Calculated properties

According to DFT-PBEsol, HfPb (Pm-3m) has a calculated density of 14.17 g/cm3, an average nearest-neighbor distance ⟨d_NN⟩ of 3.085 Å, a lattice parameter a of 3.562 Å and a mean distance d_avg of the 8 nearest atoms from the Hf site of 3.085 Å.
According to DFT-PBEsol, Ni3Co3Al2 (P-6m2) has a calculated density of 7.662 g/cm3, an average nearest-neighbor distance ⟨d_NN⟩ of 2.474 Å, a lattice parameter a of 4.988 Å, a unit cell dimension c of 4.091 Å and a mean distance d_avg of the 12 nearest atoms from the Ni site of 2.497 Å.
At the DFT-PBE level, VO2 (Fm-3m) shows a calculated density of 5.149 g/cm3, an average nearest-neighbor distance ⟨d_NN⟩ of 2.056 Å, a lattice parameter a of 4.747 Å and a smallest separation between any vanadium atom and another atom of 2.056 Å. In the lab, VO2 (monoclinic, P21/c) shows a density of 4.65 g/cm³ (X-ray density).
According to DFT-PBEsol, ZrNbSi2 (Pmmm) has a calculated density of 6.066 g/cm3, an average nearest-neighbor distance ⟨d_NN⟩ of 2.657 Å, a lattice parameter a of 3.705 Å, a unit-cell parameter b of 3.808 Å, a unit cell dimension c of 4.662 Å and a mean distance d_avg of the 12 nearest atoms from the Zr site of 2.881 Å.
According to DFT-PBE, AsSbO4 (Pnna) has a calculated density of 5.475 g/cm3, an average nearest-neighbor distance ⟨d_NN⟩ of 1.915 Å, a lattice parameter a of 5.468 Å, a unit-cell parameter b of 11.83 Å, a unit cell dimension c of 4.889 Å and a mean distance d_avg of the 2 nearest atoms from the Sb site of 1.967 Å.
At the DFT-PBE level, Ba2AsTaS6 (R-3) shows a calculated density of 4.954 g/cm3, an average nearest-neighbor distance ⟨d_NN⟩ of 2.603 Å, a lattice parameter a of 7.085 Å, a unit cell dimension c of 16.72 Å and a mean distance d_avg of the 6 nearest atoms from the As site of 2.560 Å.
According to DFT-PBEsol, Ag2MgSiTe4 (Ama2) has a calculated density of 5.290 g/cm3, an average nearest-neighbor distance ⟨d_NN⟩ of 2.633 Å, a lattice parameter a of 9.384 Å, a unit-cell parameter b of 8.759 Å and a unit cell dimension c of 11.89 Å.
At the DFT-PBE level, InCuO2 (P3m1) shows a calculated density of 6.058 g/cm3, an average nearest-neighbor distance ⟨d_NN⟩ of 2.089 Å, a lattice parameter a of 3.482 Å, a unit cell dimension c of 5.491 Å and a mean distance d_avg of the 4 nearest atoms from the In site of 2.144 Å.
At the DFT-PBEsol level, CoSe (P63/mmc) shows a calculated density of 8.217 g/cm3, an average nearest-neighbor distance ⟨d_NN⟩ of 2.415 Å, a lattice parameter a of 3.551 Å, a unit cell dimension c of 5.102 Å and a mean distance d_avg of the 6 nearest atoms from the Se site of 2.415 Å. When CoSe (P63/mmc) is measured, the density is 7.65 g/cm³ (NiAs type) and a = 3.621, c = 5.289 Å (NiAs type).
At the DFT-PBE level, Zr3GeO8 (Cmmm) shows a calculated density of 5.360 g/cm3, an average nearest-neighbor distance ⟨d_NN⟩ of 2.010 Å, a lattice parameter a of 6.773 Å, a unit-cell parameter b of 6.797 Å, a unit cell dimension c of 6.383 Å and a mean distance d_avg of the 6 nearest atoms from the Zr site of 2.111 Å.
At the DFT-PBE level, AlGa3InN5 (Imm2) shows a calculated density of 5.672 g/cm3, an average nearest-neighbor distance ⟨d_NN⟩ of 1.978 Å, a lattice parameter a of 3.260 Å, a unit-cell parameter b of 3.261 Å, a unit cell dimension c of 23.19 Å and a mean distance d_avg of the 4 nearest atoms from the N site of 2.003 Å.
At the DFT-r2SCAN level, HfAl2SnO6 (P4/mmm) shows a calculated density of 7.407 g/cm3, an average nearest-neighbor distance ⟨d_NN⟩ of 1.977 Å, a lattice parameter a of 3.672 Å, a unit cell dimension c of 7.433 Å and a mean distance d_avg of the 12 nearest atoms from the Sn site of 2.737 Å.
According to DFT-PBEsol, Li2MnF6 (P-421m) has a calculated density of 3.001 g/cm3, an average nearest-neighbor distance ⟨d_NN⟩ of 1.810 Å, a lattice parameter a of 4.494 Å and a unit cell dimension c of 10.02 Å.
At the DFT-PBE level, Ca2PbSnO6 (Pmm2) shows a calculated density of 5.295 g/cm3, an average nearest-neighbor distance ⟨d_NN⟩ of 2.112 Å, a lattice parameter a of 3.871 Å, a unit-cell parameter b of 7.763 Å, a unit cell dimension c of 5.239 Å and a mean distance d_avg of the 5 nearest atoms from the Pb site of 2.144 Å.
According to DFT-PBEsol, MoP (P63/mmc) has a calculated density of 6.092 g/cm3, an average nearest-neighbor distance ⟨d_NN⟩ of 2.340 Å, a lattice parameter a of 4.053 Å, a unit cell dimension c of 4.864 Å and a smallest separation between any molybdenum atom and another atom of 2.340 Å. Experimentally, MoP (P-6m2) has a density of 7.34 g/cm³.
According to DFT-PBE, Hf3Sb2S3 (P-62m) has a calculated density of 7.859 g/cm3, an average nearest-neighbor distance ⟨d_NN⟩ of 2.630 Å, a lattice parameter a of 7.301 Å, a unit cell dimension c of 4.006 Å and a mean distance d_avg of the 6 nearest atoms from the Sb site of 3.019 Å.